formula & symmetry & case & method & remark & result \\
\hline
BiInS3 & P21/m & Co on In's site & r2SCAN+rVV10 with HSE06 band edges & - & zero-phonon line for hole capture in charge state -2 1.81 eV; Franck–Condon relaxation energy on hole trapping by the -2 charge state 0.21 eV; vertical emission energy for radiative hole capture by the -2 state 1.60 eV; emission bandwidth at room temperature for hole capture by a center of charge -2 0.24 eV \\
ThNI & No. 129 & N$_\text{i}$ & r2SCAN+rVV10 with HSE06 band edges & - & zero-phonon energy for electron capture at a centre of charge 0 2.37 eV; Franck–Condon shift for electron capture at charge 0 0.77 eV; average phonon energy ⟨ħω⟩ for electron trapping at a defect of charge 0 57 meV; Huang–Rhys factor (lower bound) for electron capture in the 0 charge state 13.4; classical nonradiative multiphonon (NMP) barrier for electron capture in charge state 0 0.83 eV; vertical emission energy for radiative electron capture by the 0 state 1.60 eV \\
BaAu$_2$O$_4$ & No. 88 & V$_\text{Au}$ & r2SCAN with HSE06 band edges & - & zero-phonon line for hole capture in charge state -1 1.60 eV; Franck–Condon relaxation energy on hole trapping by the -1 charge state 0.31 eV; average phonon energy for hole capture in charge state -1 40 meV; lower bound on the Huang–Rhys factor S for hole capture in charge state -1 7.8; classical energy barrier for hole capture by multiphonon emission at charge -1 1.34 eV; vertical emission energy for radiative hole capture by the -1 state 1.29 eV \\
SiSe2 & P21/c & B on Si's site, site 4e at 0.36 0.2 0.36 & r2SCAN+rVV10 with HSE06 band edges & - & zero-phonon energy for electron capture at a centre of charge 0 2.16 eV; Franck–Condon shift for electron capture at charge 0 0.46 eV; average phonon energy ⟨ħω⟩ for electron trapping at a defect of charge 0 38 meV; Huang–Rhys factor (lower bound) for electron capture in the 0 charge state 12.3; classical nonradiative multiphonon (NMP) barrier for electron capture in charge state 0 1.54 eV; vertical emission energy for radiative electron capture by the 0 state 1.69 eV \\
AuAlTe$_2$ & No. 84 & I$_\text{Te}$ & r2SCAN+rVV10 with HSE06 band edges & - & zero-phonon line for hole capture in charge state -1 1.24 eV; Franck–Condon relaxation energy on hole trapping by the -1 charge state 0.36 eV; average phonon energy for hole capture in charge state -1 19 meV; classical energy barrier for hole capture by multiphonon emission at charge -1 0.55 eV; vertical emission energy for radiative hole capture by the -1 state 0.88 eV; emission bandwidth at room temperature for hole capture by a center of charge -1 0.33 eV \\
Ge$_3$SiO$_8$ & No. 154 & P$_\text{Si}$ & r2SCAN with HSE06 band edges & further charges may be stable & zero-phonon line for hole capture in charge state 0 4.92 eV; Franck–Condon relaxation energy on hole trapping by the 0 charge state 2.19 eV; average phonon energy for hole capture in charge state 0 63 meV; lower bound on the Huang–Rhys factor S for hole capture in charge state 0 35.0; classical energy barrier for hole capture by multiphonon emission at charge 0 0.85 eV; vertical emission energy for radiative hole capture by the 0 state 2.72 eV \\
YAlO3 & Pnma & N on O's site, site 8d at 0.21 0.54 0.71 & HSE06 & further charges may be stable & zero-phonon energy for electron capture at a centre of charge 0 5.07 eV; Franck–Condon shift for electron capture at charge 0 1.17 eV; average phonon energy ⟨ħω⟩ for electron trapping at a defect of charge 0 69 meV; Huang–Rhys factor (lower bound) for electron capture in the 0 charge state 16.8; classical nonradiative multiphonon (NMP) barrier for electron capture in charge state 0 3.26 eV; vertical emission energy for radiative electron capture by the 0 state 3.90 eV \\
CdGa$_4$Sb$_4$Se & No. 160 & O$_\text{Sb}$, 3a site at (0, 0, 0.95) & r2SCAN+rVV10 with HSE06 band edges & - & zero-phonon energy for electron capture at a centre of charge 0 0.53 eV; Franck–Condon shift for electron capture at charge 0 0.37 eV; average phonon energy ⟨ħω⟩ for electron trapping at a defect of charge 0 9 meV; Huang–Rhys factor (lower bound) for electron capture in the 0 charge state 41.1; classical nonradiative multiphonon (NMP) barrier for electron capture in charge state 0 0.02 eV \\
ScSiSe$_3$ & No. 148 & H$_\text{i}$ & r2SCAN+rVV10 with HSE06 band edges & - & zero-phonon energy for electron capture at a centre of charge 0 1.11 eV; Franck–Condon shift for electron capture at charge 0 0.34 eV; average phonon energy ⟨ħω⟩ for electron trapping at a defect of charge 0 58 meV; Huang–Rhys factor (lower bound) for electron capture in the 0 charge state 5.8; classical nonradiative multiphonon (NMP) barrier for electron capture in charge state 0 0.45 eV; vertical emission energy for radiative electron capture by the 0 state 0.78 eV \\
CoAsS & No. 31 & V$_\text{Co}$ & r2SCAN with HSE06 band edges & further charges may be stable & zero-phonon line for hole capture in charge state -2 0.41 eV; Franck–Condon relaxation energy on hole trapping by the -2 charge state 0.07 eV; vertical emission energy for radiative hole capture by the -2 state 0.34 eV; emission bandwidth at room temperature for hole capture by a center of charge -2 0.15 eV \\
Ba$_2$CaC$_6$O$_6$N$_6$ & No. 148 & La$_\text{Ca}$ & r2SCAN with HSE06 band edges & further charges may be stable & zero-phonon line for hole capture in charge state -1 4.91 eV; Franck–Condon relaxation energy on hole trapping by the -1 charge state 1.37 eV; average phonon energy for hole capture in charge state -1 97 meV; classical energy barrier for hole capture by multiphonon emission at charge -1 2.29 eV; vertical emission energy for radiative hole capture by the -1 state 3.54 eV; emission bandwidth at room temperature for hole capture by a center of charge -1 0.88 eV \\
ZnTi(BO$_3$)$_2$ & No. 14 & Zn$_\text{Ti}$ & r2SCAN with HSE06 band edges & further charges may be stable & zero-phonon energy for electron capture at a centre of charge -1 2.68 eV; Franck–Condon shift for electron capture at charge -1 1.05 eV; average phonon energy ⟨ħω⟩ for electron trapping at a defect of charge -1 92 meV; Huang–Rhys factor (lower bound) for electron capture in the -1 charge state 11.5; classical nonradiative multiphonon (NMP) barrier for electron capture in charge state -1 0.63 eV; vertical emission energy for radiative electron capture by the -1 state 1.63 eV \\